Computed values

* Hf<sub>2</sub>MgO<sub>5</sub> (space group Cmcm, No. 63), vacancy on the hafnium sublattice: HSE06 trap level E<sub>t</sub> − E<sub>v</sub> (3-/4-) 3.49 eV, trap depth E<sub>c</sub> − E<sub>t</sub> (3-/4-) 2.96 eV
* CuAu-I ordered In<sub>0.5</sub>Ga<sub>0.5</sub>As (space group P-4m2, No. 115), carbon replacing arsenic neighboring tellurium replacing arsenic, ordered arrangement of the alloy atoms: HSE06 pair binding energy for C<sub>As</sub>′ + Te<sub>As</sub><sup>•</sup> ⇌ (C<sub>As</sub>–Te<sub>As</sub>)<sup>×</sup> (> 0 is attractive) 0.38 eV